Calculated properties

am-InGaZnO4, O atom (bonded to 1 Ga and 2 Zn; 3.12 Å from the defect) at an O vacancy (charge +2; the missing O was bonded to 1 Ga and 2 Zn; nearest metals Zn at 2.6 Å, Zn at 2.8 Å, Zn at 2.9 Å, Ga at 2.9 Å and Ga at 3.5 Å); r2SCAN (remark: not checked against measurements; a learned potential made the glass; without the cell's charged background, about 0.2 eV higher per unit of positive charge; with the core hole its sign may differ); initial-state O 1s core-level shift (CLS) from the mean O binding energy in the defect-free film 0.20 eV; defect-induced initial-state shift in the O 1s binding energy of the same atom 0.39 eV